DFT results

crystal	case	functional	remark	result
clean TiN (100) facet	reaction Ru(tmm)(CO)3 → Ru(tmm)(CO)2* + CO* (Ru(tmm)(CO)3 = tricarbonyl(trimethylenemethane)ruthenium) at a full inhibitor layer of pentanenitrile (bound by BuCN → C5H8N* + ½ H2; 2.8 per nm²), lateral cell area: 1.78 nm²	optB88-vdW//r2SCAN+rVV10	not checked against measurements	reaction energy to the adsorbed products, relative to the separated reactants -0.37 eV
amorphous MoO3 with 4.1 OH per nm² (a model of molybdenum's native oxide)	reaction O-[C4H12NSi]* + Hf(NMe2)4 → O-Hf(NMe2)3* + [C4H12NSi]NMe2 (Hf(NMe2)4 = tetrakis(dimethylamido)hafnium) at a full inhibitor layer of bis(dimethylamino)dimethylsilane (bound by SiMe2(NMe2)2 + H* → SiC4H12N* + C2H7N; 2.0 per nm²), less one molecule per cell,, 1.46 nm² cell	optB88-vdW//r2SCAN+rVV10	not checked against measurements; may be too low, as electrons probably enter the slab's coarsely sampled conduction band; one patch of a glass that a learned potential made	reaction energy to the adsorbed products, relative to the separated reactants -1.35 eV
H/Ru(0001) (θ = 1 ML, fcc hollows)	reaction Hf(MeCp)2Me(OMe) → Hf(MeCp)2(OMe)* + Me* (Hf(MeCp)2Me(OMe) = methoxo(methyl)bis(methylcyclopentadienyl)hafnium), lateral cell area: 1.01 nm²	r2SCAN+rVV10	not checked against measurements	reaction energy to the adsorbed products, relative to the separated reactants -0.33 eV
W(110) with a (2×1) overlayer of 0.5 ML O in threefold hollow sites	reaction MoOCl4 → MoOCl3* + Cl*, lateral cell area: 1.13 nm²	rev-vdW-DF2//r2SCAN+rVV10	not checked against measurements; a structure isn't fully relaxed	reaction energy to the adsorbed products, relative to the separated reactants -3.43 eV
amorphous SiO2 with 4.1 OH per nm²	reaction O-[C3H9Si]* + Co(iPr-amd)2 → O-Co(iPr-amd)* + [C3H9Si]iPr-amd (Co(iPr-amd)2 = bis(N,N'-diisopropylacetamidinato)cobalt) at a full inhibitor layer of (dimethylamino)trimethylsilane (bound by SiMe3(NMe2) + H* → SiC3H9* + C2H7N; 2.8 per nm²), 1.45 nm² cell	rev-vdW-DF2//r2SCAN+rVV10	not checked against measurements; its electronic state is in doubt; one patch of a glass that a learned potential made; the slab has a lower form	energy of the separated products relative to the separated reactants 1.24 eV
aminated m-HfO2(001) with 3.8 bridging NH2/nm² and 3.8 bridging OH/nm²	reaction O-H* + MoO2Cl2 → O-MoO2Cl* + HCl at a full inhibitor layer of aniline (bound by aniline + NH2* → C6H6N* + NH3; 3.8 per nm²), less one molecule per cell,, lateral cell area: 1.06 nm²	r2SCAN+rVV10	not checked against measurements; the slab has a lower form	energy of the separated products relative to the separated reactants -0.66 eV
Ru(0001) surface covered by disordered RuO2 with 3.8 OH/nm² (Ru native-oxide model)	reaction RuCpEt(CO)2 → Ru(C5H5)(CO)2* + Et* (RuCpEt(CO)2 = dicarbonyl(cyclopentadienyl)(ethyl)ruthenium), lateral cell area: 1.57 nm²	RPBE//r2SCAN+rVV10	not checked against measurements; its electronic state is in doubt; one patch of a glass that a learned potential made	ΔEr for forming the adsorbed products from the non-interacting reactants, with the surface annealed 1.94 eV
bare Co(0001) slab	reaction MoCl5 → MoCl5* (between the inhibitors) at a full inhibitor layer of butanal (bound by butanal → C4H7O* + ½ H2; 6.1 per nm²), less one molecule per cell,, lateral cell area: 1.47 nm²	rev-vdW-DF2//r2SCAN+rVV10	not checked against measurements; the inhibitors move aside, over an unknown barrier; the reference layer relaxed to a lower form	reaction energy to the adsorbed products, relative to the separated reactants -0.97 eV
amorphous Si3N4 with 4.3 F and 4.3 NH per nm²	reaction Mo(PhEt)2 → Mo(PhEt)* + PhEt (Mo(PhEt)2 = bis(ethylbenzene)molybdenum), 1.16 nm² cell	optB88-vdW//r2SCAN+rVV10	not checked against measurements; a structure isn't fully relaxed; its edge-sharing tetrahedra may be unusually reactive; one patch of a glass that a learned potential made; the slab has a lower form	energy of the separated products relative to the separated reactants 0.94 eV
bare Cu(111) slab	reaction RuO4 → RuO3* + O* at a full inhibitor layer of 1-octanethiol (bound by OctSH → C8H17S* + ½ H2; 6.1 per nm²), less one molecule per cell,, lateral cell area: 1.48 nm²	rev-vdW-DF2//r2SCAN+rVV10	not checked against measurements	reaction energy to the adsorbed products, relative to the separated reactants -1.76 eV